First-principles data

Q: What does TPSS give for Cd4SnSiO8 in P2/m?
A: The calculated bandgap is 0.6 eV.

Q: What does PBE0@PBE give for La2YAl3O9 in P-3m1 (+1.6% uniaxial strain along [11-20])?
A: The calculated bandgap is 5.5 eV.